formula  symmetry  case  functional  remark  result
Th₅Rh₂ (310) surface  C2/c  -  r2SCAN  -  surface energy γ 1.29 J/m²
SrGa₄O₇  C2/c  Al interstitial defect  r2SCAN  -  Δμ_tot of the cell upon incorporation of a single Al atom 0.00 μB
Bi3TeS6  P21/m  (30-1) surface  r2SCAN+rVV10  -  surface energy γ 0.36 J/m²
barium arsenate  R3̄m  -  HSE06  -  calculated lowest direct bandgap 6.49 eV
LiBeBO₃  P1̄  -  HSE06  -  calculated band-gap energy 8.23 eV
Th₂Ge (103) surface  I4/mcm  -  r2SCAN  -  surface energy γ 1.41 J/m²
Zr₃SiO  Cmcm  -  r2SCAN  -  ρ 6.40 g/cm³; energy above the convex hull of competing phases 18 meV per atom; cohesive energy of the solid 6.56 eV per atom; electronic density of states at the Fermi level N(E_F) 0.32 per eV per atom
Sr2ScSbO6  P21/c  -  r2SCAN+rVV10  -  volume 12.9 Å³/atom
scandium oxide  R3̄c  Na interstitial defect  r2SCAN, against HSE06's band edges  -  E_C − E_D 0.86 eV; distance of the deepest charge transition level from the closer band edge 0.86 eV
TbPt2Be2  I4/mmm  -  r2SCAN  4f moments left out  net spin moment 0.00 Bohr magnetons per atom
Ca₅Cu₂N₄  P4/ncc  -  r2SCAN  -  incompressibility 72 GPa
Na₂Sn₂Se₃  I2₁3  start: r²SCAN  G0W0 from r2SCAN  -  min. E_g^dir (G0W0, r2SCAN start) 1.56 eV; offset of the smallest direct gap above the band gap in G0W0 starting from r2SCAN 0.05 eV